{"formula": "Fe", "sg": "Im-3m", "case": "N_i diffusion, ferromagnetic, highest transition state on the 3D diffusion path, N with 4 Fe neighbors", "xc": "RPBE", "nearest N–Fe separation [angstrom]": 1.80, "d(N–nearest ideal Fe site) [angstrom]": 1.60, "site-to-site distance d for the N jump [angstrom]": 1.43}